| formula | space group | case | theory | result |
|---|---|---|---|---|
| MgCdZn2S4 | P3m1 | P3m1 order with 30% unlike pairs | r²SCAN | mass density 3.779 g/cc; mean distance to the closest neighbouring atom 2.380 angstrom; length of lattice vector a 3.936 angstrom; c-axis length 25.93 angstrom |
| Sn3C3Si2 | P3m1 | - | SevenNet-l3i5 (machine-learned potential) | elastic stiffness c11 181.1 GPa; elastic stiffness c12 87.06 GPa; elastic stiffness c13 21.28 GPa; elastic stiffness c33 81.35 GPa; elastic stiffness c44 -20.13 GPa |